First-principles data

Calculations on SrMnB₂O₅ (space group #61) with r²SCAN+U yield a c-axis electron effective mass of 0.47 m_e, an electron effective mass along [100] of 0.50 m_e and an electron effective mass along b of 0.60 m_e.
With r²SCAN, we obtain for Cu₃SbSe₃ (space group #62) an electron effective mass along b of 0.45 m_e, a c-axis electron effective mass of 0.67 m_e and an electron effective mass along [100] of 1.5 m_e.
Calculations on Na2NpSnSe4 (space group P2/m) with r²SCAN+rVV10 yield an electron effective mass along b of 3.3 m_e, an electron effective mass m_e* at 11° from c of 4.6 m_e and a m_e* at 11° from the (100) plane normal of 44 m_e.
With r²SCAN, we obtain for BaCuP₂O₇ (space group #2) an electron effective mass along [100] of 8.9 m_e.
Calculations on AgBiVO₅ (space group #2) with r²SCAN yield a m_e* at 3° from a of 5.2 m_e and an effective electron mass along a direction 7° from [010] of 32 m_e.
Calculations on RbCdScCl₆ (space group #163) with r²SCAN+rVV10 yield an electron eff. mass (ab plane) of 2.7 m_e.
Calculations on Fr₃Pb₂F₇ (space group #139) with r²SCAN yield an electron eff. mass (ab plane) of 0.46 m_e and a c-axis electron effective mass of 1.0 m_e.
With r²SCAN+U, we obtain for MgNiGeO₄ (space group #74) an electron effective mass along b of 0.33 m_e, a c-axis electron effective mass of 0.37 m_e and an electron effective mass along [100] of 0.39 m_e.
Calculations on C₂H₃ClCu₂N₄S (space group #15) with r²SCAN+rVV10 yield an electron effective mass along b of 10 m_e, a m_e* (5° from [101]) of 14 m_e and a m_e* (19° from [101̄]) of 25 m_e.
With r²SCAN, we obtain for PbHBrF2 (space group P21/m) an electron effective mass along b of 0.51 m_e, an electron effective mass m_e* at 3° from c of 0.54 m_e and a m_e* at 3° from the (100) plane normal of 0.71 m_e.
With r²SCAN+rVV10, we obtain for Ca(SH)₂ (space group #164) an electron eff. mass (ab plane) of 0.59 m_e and a c-axis electron effective mass of 0.83 m_e.
With r²SCAN+rVV10, we obtain for C₁₀H₈ClN₃O₂Zn (space group #2) an electron effective mass m_e* at 9° from c of 3.5 m_e, an effective electron mass along a direction 10° from [010] of 5.0 m_e and a m_e* at 6° from the (100) plane normal of 32 m_e.
With r²SCAN+rVV10, we obtain for C₈H₈BrNO₄S (space group #2) a m_e* (4° from [101]) of 3.0 m_e, a m_e* at 23° from a of 5.0 m_e and an effective electron mass at 5° to the b* axis of 14 m_e.
With r²SCAN+U, we obtain for CoFe₂V₃(PO₄)₆ (space group #1) an electron effective mass m_e* at 17° from c of 23 m_e, a m_e* at 18° from the (100) plane normal of 40 m_e and an effective electron mass at 15° to the b* axis of 42 m_e.
With r²SCAN+U, we obtain for BeNiPdO₄ (space group #74) an electron effective mass along [100] of 0.61 m_e, an electron effective mass along b of 0.78 m_e and a c-axis electron effective mass of 0.84 m_e.
With r²SCAN, we obtain for LiAlGeS₄ (space group #82) an electron eff. mass (ab plane) of 0.97 m_e and a c-axis electron effective mass of 0.60 m_e.
With r²SCAN, we obtain for BaUO₄ (space group #57) a c-axis electron effective mass of 15 m_e.
Calculations on YAgO₃ (space group #57) with r²SCAN yield a c-axis electron effective mass of 1.0 m_e, an electron effective mass along b of 8.6 m_e and an electron effective mass along [100] of 9.2 m_e.
With r²SCAN+U, we obtain for RbSr₂CoO₄ (space group #63) a c-axis electron effective mass of 22 m_e and an electron effective mass along [100] of 31 m_e.
Calculations on ordered YAgTe₁.₅S₀.₅ (space group #8) with r²SCAN+rVV10 yield an effective electron mass along c* of 0.30 m_e, an electron effective mass along b of 0.74 m_e and an electron effective mass along [100] of 4.9 m_e.
Calculations on CuInZrSe₃ (space group #11) with r²SCAN yield an electron effective mass along b of 0.44 m_e, a m_e* at 4° from the (100) plane normal of 0.87 m_e and an electron effective mass m_e* at 4° from c of 1.2 m_e.
With r²SCAN+rVV10, we obtain for Sr(OH)Br·4H₂O (space group #2) a m_e* (18° from [101]) of 0.42 m_e, a m_e* (3° from [101̄]) of 0.45 m_e and an effective electron mass at 4° to the b* axis of 0.57 m_e.
Calculations on Sr₂FeN₂ (space group #2) with r²SCAN yield an effective electron mass along a direction 8° from [010] of 1.1 m_e and a m_e* at 20° from a of 12 m_e.
Calculations on Li2MgGeBr6 (space group R3) with r²SCAN+rVV10 yield an electron eff. mass (ab plane) of 2.0 m_e and a c-axis electron effective mass of 0.84 m_e.
Calculations on TlSbB₂O₆ (space group #9) with r²SCAN yield a c-axis electron effective mass of 0.75 m_e, an effective electron mass along a* of 1.2 m_e and an electron effective mass along b of 4.6 m_e.
Calculations on Li₂Ba₂TeO₆ (space group #166) with r²SCAN yield an electron eff. mass (ab plane) of 0.62 m_e and a c-axis electron effective mass of 0.40 m_e.
Calculations on ScPaSe₄ (space group #12) with r²SCAN+rVV10 yield an electron effective mass along b of 2.5 m_e and an electron effective mass m_e* at 2° from c of 6.5 m_e.
Calculations on LiGaW₂O₈ (space group #13) with r²SCAN yield an electron effective mass along b of 3.0 m_e and a c-axis electron effective mass of 3.0 m_e.
Calculations on Li₆Si₂O₇ (space group #113) with r²SCAN yield an electron eff. mass (ab plane) of 0.62 m_e and a c-axis electron effective mass of 0.76 m_e.
Calculations on KPd₂(PO₄)₃ (space group #148) with r²SCAN yield an electron eff. mass (ab plane) of 3.8 m_e and a c-axis electron effective mass of 3.9 m_e.
Calculations on Rb₂NaRhBr₆ (space group #164) with r²SCAN+rVV10 yield an electron eff. mass (ab plane) of 0.78 m_e and a c-axis electron effective mass of 12 m_e.
Calculations on NaLi₂CrF₆ (space group #146) with r²SCAN+U yield an electron eff. mass (ab plane) of 22 m_e and a c-axis electron effective mass of 19 m_e.